Simulation summary

LaI2 in I4/mmm, #139 | PBE+D3(BJ) | theoretical E_g 0.00 eV; vs experiment: band gap 0 eV (metallic, no gap)
AlB3As4 in P-43m, #215 | HSE06@PBE | theoretical E_g 1.57 eV
GeTe, sheet | LDA | theoretical E_g 0.61 eV
Ti3MgSr4O10 in Cm, #8 | GGA-PBEsol | theoretical E_g 0.00 eV
Pt8GeSi7 in Pm, #6, (010)-plane biaxial strain: -2.25%, cell clamped out of plane | r²SCAN | theoretical E_g 0.00 eV
CaBaF2Cl2 in P4mm, #99, uniaxial [001] strain of +1.6% | PBE+D3 | theoretical E_g 5.31 eV
Ti3Ag in Pm-3n | LAK | theoretical E_g 0.00 eV
high-temperature clinoenstatite (MgSiO3), ε_biax = -0.75% in the (001) plane | HSE06@PBE | theoretical E_g 6.36 eV; vs experiment: unstrained MgSiO3 (enstatite, Pbca): band gap 8.8 eV (300 K, normal-incidence specular reflectance)
Zn2PCl in P3m1, #156, ε_biax = +3% in the (0001) plane | PBE+D3(BJ) | theoretical E_g 0.00 eV
rock-salt NaBr in Fm-3m, #225 | r²SCAN | theoretical E_g 5.02 eV; vs experiment: band gap 7.5 eV (NaCl structure)
Sn2CSiO8 in C2 | PBEsol+D3(BJ) | theoretical E_g 2.38 eV
TiSiTe2 in Pmm2, at 4.5 GPa | rev-vdW-DF2 | theoretical E_g 0.00 eV